Simulation summary

Formula, Space group, Theory, Volume per atom [Å3/atom]
Ta3Nb2Au, Cmmm, r2SCAN+SOC, 17.7
SnHoMg, "I4/mmm, No. 139", DFT-r2SCAN, 25.5
LiMnF4, P21/c, DFT-HSE06, 11.1
Pb2SnSSe2, I4/mmm, DFT-HSE06, 27.9